{"compound": "InGeF₇", "space_group": "P2₁, #4", "system": "T = 600 K", "method": "r²SCAN", "median mean free path of heat-carrying phonons [nm]": 3.2, "median group velocity of heat-carrying phonons [km/s]": 2.6, "thermal-conductivity-weighted median phonon lifetime [ps]": 1.2}
{"compound": "copper beryllium gallium telluride (CuBe₂GaTe₄)", "space_group": "I4̄2m, #121", "method": "r²SCAN", "VBM shift per unit temperature at room temperature excluding lattice expansion [meV/K]": 0.05, "VBM ZPR (fixed lattice) [meV]": 14, "valence band edge shift at room temperature (fixed lattice) [meV]": 23}